* ZnCrVO₄ (Imma): r2SCAN meta-GGA largest altermagnetic splitting 0.00 eV, mean altermagnetic splitting 0.000 eV, lead of the best altermagnetic order over the best other -13.5 meV per magnetic atom
* RbMn₂SbS (I4mm): r2SCAN meta-GGA largest altermagnetic splitting 0.65 eV, mean altermagnetic splitting 0.294 eV, lead of the best altermagnetic order over the best other 1.5 meV per magnetic atom
* silver(III) fluoride (AgF₃) (R-3c): r2SCAN meta-GGA largest altermagnetic splitting 0.03 eV, lead of the best altermagnetic order over the best other 37.7 meV per magnetic atom
* Cs₂Cu₄ClF₁₁ (Pnn2): r2SCAN meta-GGA largest altermagnetic splitting 0.11 eV, mean altermagnetic splitting 0.017 eV, lead of the best altermagnetic order over the best other 12.2 meV per magnetic atom
* TiRuO₄ (Pbcn): r²SCAN+U largest altermagnetic splitting 0.40 eV, mean altermagnetic splitting 0.064 eV, lead of the best altermagnetic order over the best other 3.2 meV per magnetic atom
* Mn2VS3 (P63/mcm): r²SCAN+rVV10 largest altermagnetic splitting 0.61 eV, mean altermagnetic splitting 0.048 eV, lead of the best altermagnetic order over the best other 24.4 meV per magnetic atom
* Fe₃SbAs₂O₁₂ (I4₁md): r²SCAN+U largest altermagnetic splitting 0.46 eV, mean altermagnetic splitting 0.122 eV
* orthoferrite samarium ferrite (Pnma): r2SCAN meta-GGA largest altermagnetic splitting 0.07 eV, mean altermagnetic splitting 0.013 eV, lead of the best altermagnetic order over the best other 39.6 meV per magnetic atom
* Co₂OCl₂ (Fddd): r²SCAN+U largest altermagnetic splitting 0.33 eV, mean altermagnetic splitting 0.074 eV, lead of the best altermagnetic order over the best other 18.6 meV per magnetic atom
* CsCu₂F₅ (C2/c): r2SCAN meta-GGA largest altermagnetic splitting 0.24 eV, mean altermagnetic splitting 0.049 eV, lead of the best altermagnetic order over the best other 5.7 meV per magnetic atom
* vanadium difluoride (VF₂) (Pbcn): r²SCAN+U largest altermagnetic splitting 0.06 eV, mean altermagnetic splitting 0.006 eV, lead of the best altermagnetic order over the best other 0.1 meV per magnetic atom
* Mn3SeS2 (Cmcm): r2SCAN meta-GGA largest altermagnetic splitting 0.83 eV, mean altermagnetic splitting 0.206 eV, lead of the best altermagnetic order over the best other 31.9 meV per magnetic atom
* MnHfO₂F₂ (I4₁md): r²SCAN+U largest altermagnetic splitting 0.29 eV, mean altermagnetic splitting 0.054 eV, lead of the best altermagnetic order over the best other 0.6 meV per magnetic atom
* LiTiCl₃ (C222): r²SCAN+U+rVV10 largest altermagnetic splitting 0.05 eV, mean altermagnetic splitting 0.008 eV, lead of the best altermagnetic order over the best other 0.2 meV per magnetic atom
* CdMnTe₂ (I-42d): r²SCAN+rVV10 largest altermagnetic splitting 0.16 eV, lead of the best altermagnetic order over the best other 12.1 meV per magnetic atom
* CuFeO(PO₄) (C2/c): r²SCAN+rVV10 largest altermagnetic splitting 0.31 eV, mean altermagnetic splitting 0.070 eV, lead of the best altermagnetic order over the best other 17.9 meV per magnetic atom
* FeNb₂S₄ (Pc): r²SCAN+rVV10 largest altermagnetic splitting 0.14 eV, mean altermagnetic splitting 0.027 eV, lead of the best altermagnetic order over the best other 0.5 meV per magnetic atom
* chromium antimonate (CrSbO₄) (I4₁md): r²SCAN+U largest altermagnetic splitting 0.40 eV, mean altermagnetic splitting 0.073 eV, lead of the best altermagnetic order over the best other 3.9 meV per magnetic atom
* Cr2TeO6 (P21212): r²SCAN+U largest altermagnetic splitting 0.14 eV, mean altermagnetic splitting 0.030 eV, lead of the best altermagnetic order over the best other 2.5 meV per magnetic atom
* CaMnCl₄ (Fdd2): r²SCAN+U largest altermagnetic splitting 0.35 eV, mean altermagnetic splitting 0.046 eV, lead of the best altermagnetic order over the best other 2.5 meV per magnetic atom
* YCrO3 (Pnma): r2SCAN meta-GGA largest altermagnetic splitting 0.10 eV, mean altermagnetic splitting 0.016 eV, lead of the best altermagnetic order over the best other 4.4 meV per magnetic atom
* MnFeIn2O6 (Pc): r2SCAN meta-GGA largest altermagnetic splitting 0.22 eV, mean altermagnetic splitting 0.065 eV, lead of the best altermagnetic order over the best other 10.6 meV per magnetic atom
* MnCrAsO₆ (P-42₁m): r²SCAN+U largest altermagnetic splitting 0.16 eV, mean altermagnetic splitting 0.044 eV, lead of the best altermagnetic order over the best other 16.7 meV per magnetic atom
* CrSbO3 (Pnma): r2SCAN meta-GGA largest altermagnetic splitting 0.31 eV, mean altermagnetic splitting 0.048 eV, lead of the best altermagnetic order over the best other 1.4 meV per magnetic atom
* Sr₂OsO₅ (C2/c): r2SCAN meta-GGA largest altermagnetic splitting 0.19 eV, mean altermagnetic splitting 0.045 eV, lead of the best altermagnetic order over the best other 2.9 meV per magnetic atom
* LiCoCl₃ (R3c): r2SCAN meta-GGA largest altermagnetic splitting 0.15 eV, lead of the best altermagnetic order over the best other 13.4 meV per magnetic atom
* AlV₂S₄ (I4₁md): r2SCAN meta-GGA largest altermagnetic splitting 0.19 eV, mean altermagnetic splitting 0.027 eV, lead of the best altermagnetic order over the best other 7.1 meV per magnetic atom
* Fe₂O(AsO₄) (I4₁/amd): r2SCAN meta-GGA largest altermagnetic splitting 0.30 eV, mean altermagnetic splitting 0.098 eV, lead of the best altermagnetic order over the best other 30.4 meV per magnetic atom
* Fe₂VF₆ (P4₂/mnm): r²SCAN+U largest altermagnetic splitting 0.07 eV, mean altermagnetic splitting 0.014 eV, lead of the best altermagnetic order over the best other 6.4 meV per magnetic atom
* Co₂O(PO₄) (C2/c): r²SCAN+rVV10 largest altermagnetic splitting 0.36 eV, mean altermagnetic splitting 0.068 eV, lead of the best altermagnetic order over the best other 59.9 meV per magnetic atom
* Li₂MnOSe (I4/mmm): r2SCAN meta-GGA largest altermagnetic splitting 0.65 eV, lead of the best altermagnetic order over the best other 4.9 meV per magnetic atom
* Cu2Fe2TeS3 (C2): r2SCAN meta-GGA largest altermagnetic splitting 0.39 eV, mean altermagnetic splitting 0.083 eV, lead of the best altermagnetic order over the best other 65.2 meV per magnetic atom